HSE06 gives AsCa₅P₇ (No. 8) a calculated energy band gap of 1.8 eV.
HSE06 predicts that Al₅CuRu₄ (No. 187) has a density of electronic states g(E) within roughly 0.2 eV on either side of the Fermi level of 0.331 states/eV per atom.
PBEsol gives N₅Ta₃Ti₂ (No. 187) a density of electronic states g(E) within roughly 0.2 eV on either side of the Fermi level of 0.457 states/eV per atom, a spin polarisation in the vicinity of the Fermi level of -4.57 % and a largest on-site spin moment of 0.231 Bohr magnetons.
LDA predicts that MgZr4Zn (P4/mmm) (remark: doubtful: it relaxed to a cell whose proportions differ from the given one's by over 8%) has an atomic volume of 20 Å3/atom.
r2SCAN predicts that CuIrNbW (No. 25) has a unit-cell edge length a of 2.764 Å, a b-axis lattice constant of 4.446 Å, a c-axis lattice parameter of 4.824 Å, a mass per unit volume of 14.92 g/cm^3 and an average nearest-neighbour interatomic distance of 2.720 Å.
HSE06 predicts that beta-cristobalite AlPO4 (F-43m) has a mass per unit volume of 1.940 g/cm^3, an average nearest-neighbour interatomic distance of 1.548 Å, a unit-cell edge length a of 7.474 Å and a P-site bond length averaged over the 4 nearest neighbours of 1.512 Å. As measured, it has a = 7.21 Å (high-cristobalite, high-temperature form). As measured, AlPO4 (berlinite, P3121) has a density of 2.57 g/cm³.
r2SCAN predicts that GeHfO₈Pb₂ (No. 35) has a B0 of 189 GPa.
r2SCAN gives Pd₃Zr (No. 221) a wavenumber of the lowest-lying optical phonon at the Brillouin zone centre (negative if imaginary) of 134.1 cm-1, a λ of 0.119 and an electron mean free path λ (300 K) of 46.33 nm.